compound & space group & system & observed & theory & remark & result \\
\hline
delafossite YCuO2 & R-3m & Nb substituting for Cu, 25% Nb & undoped YCuO2 (phase not stated): optical gap 3.5 eV & HSE06 & doubtful: the cells may differ in a second way, such as a distortion that only some of them made, so their differences needn't come from the stated change & theoretical widest gap near the Fermi level 0.388 eV; theoretical gap between filled and empty levels 0.231 eV; largest spin moment on one atom 1.422 μB \\
rhombohedral Sr2SnI6 (strontium tin iodide) & R-3m & Bi-on-Sn substitution, 1 out of 4 & - & rVV10 & doubtful: the moment doesn't fit the electron count, so bands are partly filled on this k-mesh & theoretical widest gap near the Fermi level 1.386 eV; theoretical gap between filled and empty levels 0.000 eV \\
monoclinic Ga7P4AsSb2 & Cm & neutral Li interstitial defect, cell size N_atoms = 28 & - & HSE06 & - & theoretical widest gap near the Fermi level 1.109 eV; theoretical gap between filled and empty levels 0.000 eV \\
beta-Y2Si2O7 & C2/m & - & - & DD-r²SCANH & - & theoretical widest gap near the Fermi level 8.345 eV; theoretical gap between filled and empty levels 8.345 eV \\